Computed values

(0001) face of β-Si3N4 bearing 6.0 NH2 and 6.0 NH per 100 Å², reaction N-WF3(NH2)2* + NH3 → N-WF2(NH2)3* + HF (co-reactant's ligand exchange; following N-H* + WF6 → N-WF5* + HF and then N-WF5* + NH3 → N-WF4(NH2)* + HF and then N-WF4(NH2)* + NH3 → N-WF3(NH2)2* + HF; the grafted W is bonded to one N of the surface; one surface proton has also moved), slab area 1.50 nm² per cell by r2SCAN+rVV10 (remark: not checked against measurements) → E_rxn (non-interacting reactants to non-interacting products) 1.31 eV, final-state energy with the by-product desorbed, referenced to the isolated reactants (best site found) 1.09 eV, ΔE (separated reactants → adsorbed products, before desorption) -0.10 eV, energy of desorption of the volatile reaction product 1.40 eV
HfZrO4 (Pc), Ta on Hf's site next to interstitial H, net spin 1 μB at charge -1 and 0 μB at charge -2, in a metastable form at charge -2 by HSE06 + one-dimensional multiphonon theory (remark: a lower electronic state was found; such values missed their lab check badly, and real capture can be far faster) → direct multiphonon electron capture cross-section at 300 K, charge state -1 3.7e-18 cm², direct multiphonon electron capture cross-section at 150 K, charge state -1 1.1e-19 cm², direct multiphonon electron capture cross-section at 450 K, charge state -1 1.7e-17 cm², electron capture coefficient Cn at 300 K by direct multiphonon capture, initial charge state -1 3.2e-11 cm³/s, activation energy of the electron capture cross-section near 300 K, charge state -1 0.11 eV
4H-SiC (P63mc), Be on Si's site next to F on C's site, 4H polytype, charge 0, spin 1/2, on the hexagonal site of Si and the quasi-cubic site of C, about C1 symmetry, nucleus: C with 4 Si at 1.88 to 1.89 Å, 4.6 Å from the atom with the most spin by DD-PBE0 on HSE06 geometries (remark: this charge is never the stable one) → ¹³C Fermi contact term a 17.5 MHz, dipolar part of the ¹³C hyperfine interaction, (A∥ − A_iso)/2 1.32 MHz, local spin population from Voronoi analysis 0.015 electrons
N(CH3)2 on the Al-terminated (110) surface of γ-TiAl bearing 8.8 C atoms per nm², cell cross-section 1.37 nm^2 by r2SCAN+rVV10//rev-vdW-DF2 (remark: the same calculation in rev-vdW-DF2 missed its lab check on clean surfaces; the surface itself rearranges; the layer rearranges into a lower form than its reference; an adsorbed state may be short-lived; may include a further rebuilding of the surface; the layer is metastable; the slab's lower magnetic state isn't used) → formation energy relative to CH4(g), NH3(g) and H2(g) 0.00 eV, change in adsorption energy relative to the clean surface (positive = weaker binding) -1.16 eV
sapphire (aluminum oxide), substitutional Si impurity at the Al site next to a substitutional Mg impurity at the Al site, charge +1, spin 1/2, about C1 symmetry, nucleus: Mg with 6 O at 1.93 to 2.33 Å, part of the defect, 2.33 Å from the atom with the most spin by PBEsol on HSE06 geometries (remark: the isotropic part lacks core polarization) → A_iso(²⁵Mg) 1.26 MHz, ²⁵Mg axial hyperfine parameter b (A∥ = a + 2b) -0.28 MHz
H2O2* dissociation to 2 OH* on Ir(111) pre-covered with 9.7 O atoms/nm², cell cross-section 1.03 nm^2 by RPBE//rev-vdW-DF2 (remark: a structure isn't fully relaxed; the layer rearranges into a higher form than its reference, and a lower one may exist; the search may have missed a lower arrangement of the layer) → difference in gas-referenced transition-state energy between the covered and clean surfaces (covered − clean) 0.51 eV
wurtzite gallium nitride, F at an interstitial site next to a substitutional In impurity at the Ga site, charge 0, spin 1/2, about C1 symmetry, nucleus: In with 4 N at 2.12 to 2.14 Å, part of the defect, 3.44 Å from the atom with the most spin by r2SCAN on HSE06 geometries (remark: this charge is never the stable one; the isotropic part lacks core polarization) → ¹¹⁵In isotropic hyperfine constant -0.71 MHz, anisotropic ¹¹⁵In hyperfine interaction constant b (A∥ = a + 2b) 0.32 MHz
amorphous In-Zn oxide (In:Zn = 1:1), Zn atom (bonded to 4 O; to 5 O without the defect; 3.23 Å from the defect) at an O vacancy with one H 4.2 Å away (charge +1; as H on metal; the missing O was bonded to 3 In and 1 Zn; the metals nearest to the vacant site are In at 2.0 Å, In at 2.3 Å, In at 2.5 Å, Zn at 2.6 Å and Zn at 2.6 Å) by DFT (r2SCAN) (remark: not checked against measurements; a learned potential made the glass; without the cell's charged background, about 0.2 eV higher per unit of positive charge; with the core hole its sign may differ) → initial-state contribution to the Zn 1s binding energy shift from the average over Zn atoms in the defect-free film 0.20 eV, defect-induced initial-state shift in the Zn 1s binding energy of the same atom 0.11 eV
an extra Ag atom in amorphous SiOₓ with x = 1.5, charge 0, mean over cells by PBEsol on r2SCAN geometries (remark: not checked against measurements; the glass is a bond-switching model; charge or spin leaves the guest in some cells) → migration barrier over 10 Å from the lowest-energy site 1.07 eV
intermediate local minimum on the potential energy surface of the gas-phase protolysis W(NH2)2Cl4 + NH3 → W(NH2)3Cl3 + HCl, singlet state, with the old H-N and the new W-N as its only reacting bonds by PBE0-D3(BJ)//ωB97X-D3(BJ) (remark: not checked against measurements) → ΔH_298 with respect to the isolated reactants -31.8 kJ mol⁻¹
cubic diamond (carbon), Cd at a substitutional site, charge +1, spin 3/2, about Td symmetry, nucleus: C with 4 C at 1.54 to 1.56 Å, 2.55 Å from the atom with the most spin, mean of 12 alike by hybrid DFT (HSE06) → smallest-magnitude principal component of the carbon-13 HFC tensor 2.11 MHz, principal ¹³C hyperfine coupling constant of intermediate magnitude 3.18 MHz, ¹³C hyperfine tensor eigenvalue with the largest absolute value 3.36 MHz, core spin-polarisation contribution to the ¹³C Fermi contact term -0.64 MHz
HfO2/Si(001) interface with a nearby oxygen vacancy, 1.0 Å into the amorphous HfO2 from interface 2, the lower (001) face of Si against HfO2, total charge +1, reaction: H in the O vacancy → the vacancy + H on a nearby anion by HSE06 + transition-state theory with a kT/h prefactor (remark: one path at one site in one model; not checked against measurements) → log10 of the ZPE-corrected forward rate constant in s⁻¹ at 125 °C -5.5, log10 of the ZPE-corrected forward rate constant in s⁻¹ at 400 °C 2.2, log10(k_reverse [s⁻¹]) at 125 °C, incl. ZPE 5.4, log10(k_reverse [s⁻¹]) at 400 °C, incl. ZPE 8.7